Computed values

MnFe₃ in Pmm2, biaxial ε∥ = -0.8%, (010) plane by PW91 → density of states within about 0.2 eV of the Fermi level 1.106 states/eV per atom, mean Fermi velocity 3.120 10⁵ m/s, energy relative to the unstrained cell 3.631 meV/atom, mean in-plane stress, positive in tension -6.060 GPa
strontium diazenide (SrN₂) in I4/mmm by DFT (PBE) → density of states within about 0.2 eV of the Fermi level 0.537 states/eV per atom, mean Fermi velocity 4.886 10⁵ m/s
Mo₂HfCN₂ in P3m1 by vdW-DF-cx → density of states within about 0.2 eV of the Fermi level 0.480 states/eV per atom
Ta3NbCN3 in Cm by DFT (PBE) → density of states within about 0.2 eV of the Fermi level 0.326 states/eV per atom
B2NAs in C2/m, -1% biaxial strain in the (001) plane by GFN1-xTB (tight binding) → density of states within about 0.2 eV of the Fermi level 0.094 states/eV per atom, energy relative to the unstrained cell 1.922 meV/atom, mean in-plane stress, positive in tension -3.076 GPa
Nb₃Mo₃PtAl in R3, ε_[0001] = -2%, uniaxial by DFT (PBE) → density of states within about 0.2 eV of the Fermi level 1.166 states/eV per atom, energy relative to the unstrained cell 3.997 meV/atom, uniaxial stress, positive in tension -4.050 GPa
TaNb₄N₅ in R-3m, at p = 12 GPa by DFT (PBE) (remark: doubtful) → density of states within about 0.2 eV of the Fermi level 0.405 states/eV per atom
Fe₆GaSn in P4/mmm, at p = 15 GPa by DFT (PBE) → density of states within about 0.2 eV of the Fermi level 0.614 states/eV per atom, spin polarisation near the Fermi level -42.68 %, largest spin moment on one atom 2.210 μB
ReWS₄ in P-6m2 by DFT (PBE) → density of states within about 0.2 eV of the Fermi level 0.594 states/eV per atom
TaHf₅ in P-62m by DFT (r2SCAN) → density of states within about 0.2 eV of the Fermi level 1.012 states/eV per atom
Mn₂Fe₃Co₃ in Pmm2, ε_[100] = +1.2%, uniaxial by DFT (PBE) (remark: doubtful) → density of states within about 0.2 eV of the Fermi level 1.200 states/eV per atom, spin polarisation near the Fermi level 20.54 %, largest spin moment on one atom 1.649 μB
Ag3Au3Sn2 in R-3m by DFT (r2SCAN) → density of states within about 0.2 eV of the Fermi level 0.238 states/eV per atom
tantalum (Ta) in Im-3m, biaxial ε∥ = -1%, (001) plane by DFT (r2SCAN) → density of states within about 0.2 eV of the Fermi level 1.269 states/eV per atom, mean Fermi velocity 6.107 10⁵ m/s
Sr₂MgIrO₆ in Fm-3m by DFT (PBE) (remark: not the ground state) → density of states within about 0.2 eV of the Fermi level 0.498 states/eV per atom, spin polarisation near the Fermi level 3.45 %, largest spin moment on one atom 0.710 μB
LiHgB₂ in P-6m2, at p = 6 GPa by PBE+D3 → density of states within about 0.2 eV of the Fermi level 0.302 states/eV per atom, mean Fermi velocity 5.857 10⁵ m/s
Co₃NiSi₄ in R3, biaxial ε∥ = +3%, (0001) plane by DFT (PBEsol) → density of states within about 0.2 eV of the Fermi level 0.409 states/eV per atom
silicon carbide (SiC) in P3m1 by WC → density of states within about 0.2 eV of the Fermi level 0.322 states/eV per atom
Ga₄NAs₃ in R3m by DFT (PBE) → density of states within about 0.2 eV of the Fermi level 0.084 states/eV per atom
HfSeTe in P3m1, +2% uniaxial strain along [11-20] by optB88-vdW → density of states within about 0.2 eV of the Fermi level 0.183 states/eV per atom
V₄ZrN₅ in R-3m by DFT (PBEsol) → density of states within about 0.2 eV of the Fermi level 0.698 states/eV per atom
Mo2Nb3C2N3 in Amm2 by DFT (PBE) → density of states within about 0.2 eV of the Fermi level 0.169 states/eV per atom
AlB2-type vanadium diboride by DFT (PBEsol) → density of states within about 0.2 eV of the Fermi level 0.394 states/eV per atom, mean Fermi velocity 4.983 10⁵ m/s, Drude plasma energy (mean over directions) 6.120 eV, Drude plasma energy (in the basal plane) 5.827 eV, Drude plasma energy (along c) 6.668 eV, resistivity times mean free path, ρλ (mean over directions) 7.110 10⁻¹⁶ Ω m²
LuNi₂B₂Ge in I4/mmm by DFT (PBE) → density of states within about 0.2 eV of the Fermi level 0.361 states/eV per atom
Mn₃FeSi₄ in R3, shear strain of +3% between the [0001] and [11-20] directions by revPBE → density of states within about 0.2 eV of the Fermi level 1.107 states/eV per atom, energy relative to the unstrained cell 3.965 meV/atom, shear stress 3.693 GPa
BP in Fmm2 by PBE+D3(BJ) → density of states within about 0.2 eV of the Fermi level 0.030 states/eV per atom, energy relative to the wurtzite structure 479.3 meV/atom
NbSSe in P-6m2 by r2SCAN+rVV10 → density of states within about 0.2 eV of the Fermi level 0.867 states/eV per atom
Hf₅C₄N in R-3m, (0001) in-plane biaxial strain of +3.6%, no out-of-plane cell relaxation by DFT (r2SCAN) → density of states within about 0.2 eV of the Fermi level 0.136 states/eV per atom, energy relative to the unstrained cell 58.44 meV/atom, mean in-plane stress, positive in tension 19.94 GPa
PdPtTe₂ in P-3m1, ε_[1-100] = +1.2%, uniaxial by revPBE → density of states within about 0.2 eV of the Fermi level 0.505 states/eV per atom
LiZrNbAu in Pmm2 by DFT (r2SCAN) → density of states within about 0.2 eV of the Fermi level 0.740 states/eV per atom
CoAgCu₂Al₆ in P3m1 by WC → density of states within about 0.2 eV of the Fermi level 0.200 states/eV per atom
MgMo₄Al in C2/m, (001) in-plane biaxial strain of +2.4%, no out-of-plane cell relaxation by PBE+SOC → density of states within about 0.2 eV of the Fermi level 0.759 states/eV per atom
TaNbP₂ in Pmm2, ε_[010] = +0.8%, uniaxial by DFT (PBEsol) → density of states within about 0.2 eV of the Fermi level 0.184 states/eV per atom